DFT results

DFT-HSE06 gives Ga$_6$As$_3$P$_2$Sb [Cm] a mean distance from P to its 4 nearest neighbours of 2.410 Å and a mean distance from As to its 4 nearest neighbours of 2.456 Å.
DFT-r2SCAN gives AuPO$_4$ [C2/c] a mean distance from P to its 4 nearest neighbours of 1.543 Å.
DFT-r2SCAN gives Ga$_3$SiCP$_3$ [Pm] a mean distance from P to its 4 nearest neighbours of 2.314 Å.
DFT-r2SCAN gives Cd$_2$Si$_2$AsP$_3$ [C2] a mean distance from P to its 4 nearest neighbours of 2.416 Å and a mean distance from As to its 4 nearest neighbours of 2.494 Å.
DFT-r2SCAN gives Zn$_2$Ge$_2$SbP$_3$ [C2] a mean distance from P to its 4 nearest neighbours of 2.369 Å and a mean distance from Sb to its 4 nearest neighbours of 2.588 Å.
DFT-r2SCAN predicts that In5As3PSb [P1] has a mean distance from P to its 4 nearest neighbours of 2.576 Å.
DFT-r2SCAN gives In5GaP2Sb4 [Cm] a mean distance from P to its 4 nearest neighbours of 2.595 Å.
DFT-r2SCAN predicts that Al$_2$In$_4$N$_4$SbP [Cm] has a mean distance from P to its 4 nearest neighbours of 2.468 Å and a mean distance from Sb to its 4 nearest neighbours of 2.637 Å.
DFT-r2SCAN predicts that HfZrTiNi4P4 [Pm] has a mean distance from P to its 4 nearest neighbours of 2.316 Å.
DFT-r2SCAN gives In$_3$GaAsPSb$_2$ [Amm2] a mean distance from P to its 4 nearest neighbours of 2.577 Å.